Computed values

PBE run on PdNiSi2 (space group Pmn21), (100) surface, 3.4 Å film finished: surface formation energy = 1.37 J m-2
PBE run on ordered Mg₀.₅Zn₀.₅Se (space group R3m), (112̄0) surface, 16.6 Å film finished: electron affinity χ = 3.98 eV
PBE run on lautite (CuAsS) (space group Pnma), (010) surface, 7.7 Å film finished: surface formation energy = 0.37 J m-2
PW91 run on In₂BiTe₃, film, in (101̄0) orientation,, about 8 Å thick ({211} on the underlying cubic axes) finished: calculated energy gap = 0.00 eV
WC run on RuPdSi4 (space group R-3m), neutral Pd vacancy, 24-atom cell, from the pure elements (remark: doubtful: it includes the strain energy of another functional's geometry) finished: ΔE_f = 1.89 eV
HSE06 run on GeS2, sheet finished: electron affinity χ = 3.89 eV
HSE06 run on tiemannite (mercury selenide), (110) surface, 17.4 Å film finished: calculated minimum direct energy gap = 0.728 eV [observed: bulk HgSe (F-43m): band gap 0.0 eV (zero-gap material)]
PBE+D4 run on SrZnAlSi₂ (space group P3m1), (112̄0) surface, 8.3 Å film finished: electron work function = 4.04 eV
r2SCAN run on wolframite-type scandium niobate, (001) surface, 7.6 Å film finished: average nearest-neighbor distance = 1.918 Å, film thickness measured between the outermost atomic centers = 6.740 Å, shortest interatomic distance = 1.817 Å
rVV10 run on ZnPbNP (space group P3m1), (112̄0) surface, 7.5 Å film finished: electron work function = 5.13 eV
PBE+D3(BJ) run on GeSSe (space group P3m1) finished: elastic modulus C44 = 11.68 GPa, ν_H = 0.253
PBE run on SnSi₂Ge₃ (space group P3m1), (112̄0) surface, 8.0 Å film, hydrogen-capped finished: VBM depth below vacuum = 4.50 eV
PBE run on Ga₂Al₂SbAs₃ (space group R3m), (112̄0) surface, 10.4 Å film finished: surface formation energy = 0.54 J m-2
HSE06 run on ordered Sn₀.₅Si₀.₅O₂ (space group Pc), neutral O interstitial, 24-atom cell finished: calculated widest DOS gap near the Fermi level E_F = 3.966 eV, calculated ε(lowest unoccupied) − ε(highest occupied) = 3.966 eV
r2SCAN run on ordered WSe₁.₇₅Te₀.₂₅ (space group P3m1), neutral Te interstitial, 36-atom cell, from the pure elements (remark: doubtful: it includes the strain energy of another functional's geometry) finished: ΔE_f = 3.88 eV
LDA run on Co2Ag (space group P-3m1) finished: mean density of states in a window of roughly ±0.4 eV centred on E_F = 0.927 states/eV per atom, spin polarization around the Fermi energy = -60.30 %, maximum spin magnetic moment on a single atom = 1.682 Bohr magnetons
HSE06@PBE run on indium(I) iodide (InI) (space group Cmcm), (010) surface, 12.4 Å film finished: VBM depth below vacuum = 4.99 eV
revPBE run on hexagonal lanthanum oxide (space group P3̄m1), (0001) surface, 18.6 Å film (remark: doubtful: it includes the strain energy of another functional's geometry) finished: surface formation energy = 0.49 J m-2
PBEsol run on GeSi2N4 (space group P21/m), (010) surface, 5.9 Å film finished: VBM depth below vacuum = 6.24 eV
PBEsol run on Al2InGaSe4, neutral Se vacancy (next to 2 Al and 1 Ga) in a sheet, 32-atom cell, from the pure elements (remark: doubtful: it includes the strain energy of another functional's geometry) finished: ΔE_f = 3.34 eV
PBEsol run on CaPbSnHfO₆ (space group Pmm2) finished: average electron effective mass = 0.63 m_0
PBE run on Cs₂PbGeCl₆ (space group Fm3̄m) (remark: doubtful: the cell and its end members may not have kept one structure) finished: E_mix (ref. CsGeCl₃ and CsPbCl₃, both R3m) = 12.01 meV per atom
PBEsol run on Mg₃ZnCd₂S₃Se₃ (space group Cm) finished: harmonic mean of the directional hole effective masses = 0.407 m_0, E_mix (ref. MgZnSSe and MgCdSSe, both R3m) = -3.575 meV per atom
r2SCAN run on ordered Ga₀.₅Al₀.₅N (space group R3m) finished: cell length a = 3.135 Å, c-axis length = 61.45 Å